Simulation summary

| compound | case | method | remark | surface excess stress per side of the slab, parallel to the 5.25 Å cell axis (negative if compressive) [N/m] | excess stress per surface transverse to the 5.25 Å cell edge (positive values tensile) [N/m] | magnitude of the excess shear stress per face along the 5.25 Å cell edge [N/m] |
|---|---|---|---|---|---|---|
| unsupported 8-cation-layer (011) slab cleaved from ferroelectric o-Hf0.5Zr0.5O2 (Pca21) | polar axis c, Hf and Zr in alternate planes, with 3 H2O taken up on each face per 37 Å² cell | r2SCAN+rVV10 | not checked against measurements; includes the effect of the field from its faces' net charge | -1.46 | -1.92 | 0.18 |